Computed values

## EuSrAsI [R3m], (11-20) surface, 8.9 Å film
DFT (PBEsol) results
net magnetic moment: 1.75 μB per atom

## CsNiCl₃ (cesium nickel chloride) [P6₃/mmc, No. 194], (112̄0) surface plane, film thickness 10.6 Å
vdW-DF2 results
net magnetic moment: 0.40 μB per atom

## Heusler VMn2Al [Fm-3m], (110) surface, 6.2 Å film
DFT (PBE) results
remark: doubtful
net magnetic moment: 0.87 μB per atom

## LiFe₆Ge₄ [R3̄m, No. 166]
DFT (PBEsol) results
remark: doubtful
net magnetic moment: 0.84 μB per atom

## MnZnTe₂(101̄0) surface [P3̄m1, No. 164], film thickness 3.6 Å
DFT-LDA results
net magnetic moment: 1.12 μB per atom

## Cu (copper), (001)-oriented slab, about 7 Å thick, with cobalt in place of the outermost copper
DFT (PBEsol) results
net magnetic moment: 0.92 μB per atom

## FeAl (iron monoaluminide) [Pm3̄m, No. 221]
DFT-LDA results
net magnetic moment: 0.33 μB per atom

## MnFePdSi(110) surface [F4̄3m, No. 216], film thickness 8.2 Å
r2SCAN meta-GGA results
net magnetic moment: 1.37 μB per atom

## VOCl (vanadium(III) oxychloride) [Pmmn, No. 59], free-standing 2D crystal, 1-layer-thick film
r2SCAN+rVV10 results
net magnetic moment: 0.67 μB per atom

## Li₂CrO₃(010) surface [Cc, No. 9], film thickness 8.4 Å
DFT (PBE) results
net magnetic moment: 0.33 μB per atom

## NiPt, (110) film, about 8 Å thick ({100} on the underlying cubic axes), with Cu for the outermost Pt
DFT (PBEsol) results
net magnetic moment: 0.40 μB per atom